First-principles data

NaZr2Cl6 [P-31m]
functional: r²SCAN
average DOS within approximately ±0.2 eV of the Fermi level: 0.966 states/eV per atom

Zr$_3$HfSe$_6$Te$_2$ [P3m1, No. 156], under 1.5 GPa pressure
functional: HSE06+D3(BJ)
computed band gap: 0.0 eV

Ag$_2$Se (silver(I) selenide) [P$\bar{3}$m1, No. 164]
functional: LDA
computed band gap: 0.0 eV
expt.: Ag2Se (P212121): band gap = 0.07 eV (approximate)

MoHfSi$_2$C$_4$ [P3m1, No. 156], at the lattice parameters of TiMoSi$_2$C$_4$
functional: LDA
computed band gap: 0.0 eV

MnTiO$_4$ [P2$_1$/c, No. 14], biaxial ε$_∥$ = +1%, (001) plane
functional: HSE06
computed direct band gap: 2.092 eV
highest spin moment of any atom: 2.903 μB

purple plague (AuAl$_2$), biaxial ε$_∥$ = +1%, (111) plane
functional: r²SCAN
average DOS within approximately ±0.2 eV of the Fermi level: 0.296 states/eV per atom
average Fermi velocity: 11.06 10⁵ m/s
strain-induced change in total energy: 1.923 meV per atom
mean in-plane normal stress in the tension-positive convention: 1.869 GPa

La$_2$SbSe [Imma, No. 74]
functional: PBEsol
atomic volume: 30 Å^3/atom

GaTlF$_6$ [R$\bar{3}$, No. 148]
functional: vdW-DF-cx
bulk modulus: 42 GPa

D023 InPd$_3$, biaxial ε$_∥$ = -1%, (001) plane
functional: PBEsol
atomic volume: 16 Å^3/atom

2H-tungsten telluride, under 4 GPa pressure
functional: HSE06+BSE
median optical transition energy: 3.313 eV

WCs$_4$O$_5$ [I4, No. 79]
functional: PBEsol
computed band gap: 3.1 eV

In$_2$TeS$_4$ [C2/m, No. 12]
functional: PET-OMat-S+D3(BJ) (machine-learned potential)
formation enthalpy: -0.4 eV/atom